Calculated properties

HSE06 hybrid DFT gives a single N-for-O substitution in an amorphous oxide with cation composition In:Ga:Zn = 1:1:2 (at an O site originally bonded to Zn at 1.94 Å, Zn at 2.00 Å, In at 2.12 Å, Ga at 2.14 Å, Fermi level at the conduction band minimum, against ½N2 and ½O2) (remark: a learned potential made the glass; not checked against measurements, and a related check on crystals missed; one site in one model) a formation energy (charge +1) of 6.06 eV and a formation energy (charge -1) of 3.40 eV.

r2SCAN+rVV10//rev-vdW-DF2 predicts that CNC(CH3)(O)NC(ads) → CH3C(O)NC(ads) + CN(ads) on Rh(111) (remark: not checked against measurements; the slab's lower magnetic state isn't used) has a reaction energy (each species adsorbed separately) of -0.98 eV.

scalar-relativistic ωB97M-V predicts that an isolated neutral Pd–Bi atom pair (lowest electronic state found, relative to the separate atoms) (remark: not checked against measurements) has an interaction energy (0.4 Å apart) of 8448.7 eV, an interaction energy (0.45 Å apart) of 5911.5 eV, an interaction energy (0.5 Å apart) of 4277.0 eV, an interaction energy (0.6 Å apart) of 2402.9 eV, an interaction energy (0.7 Å apart) of 1395.6 eV and an interaction energy (0.8 Å apart) of 830.3 eV.

rev-vdW-DF2//r2SCAN+rVV10 gives bis(cyclopentadienyl)ruthenium adsorbed on a full inhibitor layer of (dimethylamino)trimethylsilane (bound by SiMe3(NMe2) → SiC5H14N* + ½ H2; 1.9 per nm²), less one molecule per cell, on bare (0001) face of ruthenium (1.57 nm² cell) (remark: not checked against measurements) a molecular adsorption energy (negative if bound) of -0.72 eV.

DFT (PBEsol) predicts that a 5-atom Ti cluster on bare β-Mo2N(001) (remark: the same calculation in r2SCAN+rVV10 missed its lab check; reactions weren't searched for, so a lower one may exist) has an energy of a form that breaks surface bonds, relative to the lowest intact form of -1.65 eV.

RPBE//rev-vdW-DF2 gives Cp adsorbed on Si-terminated NiSi2(111) (remark: the same calculation in rev-vdW-DF2 missed its lab check) a formation energy (against CH4(g) and H2(g)) of 6.52 eV.

transition-state theory on r2SCAN+rVV10 gives the reaction HfCl4 → HfCl3* + Cl* at a full inhibitor layer of aniline (bound by aniline + OH* → C6H6N* + H2O; 3.8 per nm²), less one molecule per cell, on disordered RuO2 layer on Ru(0001), with 3.8 OH per nm² (a model of ruthenium's native oxide) (1.57 nm² cell, gas at 10 Pa) (remark: not checked against measurements; an upper limit; its electronic state is in doubt; one patch of a glass that a learned potential made; with estimated vibrations) a log10 of the net rate per site in s⁻¹, ignoring competing reactions (150 °C) of 4.2, a log10 of the net rate per site in s⁻¹, ignoring competing reactions (250 °C) of 4.1 and a log10 of the net rate per site in s⁻¹, ignoring competing reactions (350 °C) of 4.1.

r2SCAN+rVV10 predicts that a free-standing (201) film of 8 cation layers cut from antipolar orthorhombic (Pbca) Hf0.5Zr0.5O2 (indexed on a 10.0 × 5.2 × 5.1 Å cell, Hf and Zr in alternate planes, bare) (remark: the same calculation in HSE06 missed its lab check; the k-mesh can miss a band edge) has an ionisation energy (from the bulk band edge, mean of both faces) of 6.49 eV.